First-principles data

Formula	Symmetry	System	Theory	Result
NaPSe3(100)	P-1, triclinic	17.6 Å film	PBEsol+D3(BJ)	ionization potential (IP) 5.53 eV
Pb6S5Te	P2/m, monoclinic	bismuth atom occupying a tellurium lattice site, 1 in 4	DFT (r2SCAN)	lattice constant a 7.414 Å; lattice parameter b 4.295 Å; lattice constant c 10.50 Å; mean dopant–neighbour distance over the 6 closest atoms 3.116 Å; change in average atomic volume -0.448 %
CrB-type manganese monoboride	-	copper atom occupying a manganese lattice site, 1 in 12	r2SCAN+rVV10	density of states within about 0.4 eV of the Fermi energy 0.352 states/eV per atom; spin polarisation near the Fermi level 3.16 %; total spin magnetic moment of the cell 22.88 μB; maximum atom-resolved spin moment 2.313 μB
Ca2Cu4SiGe	P-3m1, trigonal	lithium atom occupying a copper lattice site (next to 3 Cu and 3 Si), 1 in 16	DFT (r2SCAN)	lattice constant a 4.120 Å; lattice constant c 9.879 Å; mean dopant–neighbour distance over the 6 closest atoms 2.523 Å; change in average atomic volume 0.446 %